Simulation summary

crystal, space group, theory, formation energy from the elements [eV/atom], experimental value
monoclinic SnIn2Pd8, #12, DFT (r2SCAN), -0.5, -
TaNbS4, Pm, r2SCAN+rVV10, -1.2, -
hexagonal Ti3Sc, #194, DFT (r2SCAN), 0.1, -
monoclinic UCaNa2O4, #10, r2SCAN+U, -2.8, -
rhombohedral SnBi6Te10, #166, r2SCAN+rVV10, -0.3, "formation enthalpy -338.6 kJ/mol (298 K, EMF)"
Sc2InIO8, Cmmm, DFT (r2SCAN), -2.1, -
C18H22N2O10, P-1, r2SCAN+rVV10, -0.5, -
monoclinic ThK2SeS2, #12, r2SCAN+rVV10, -1.9, -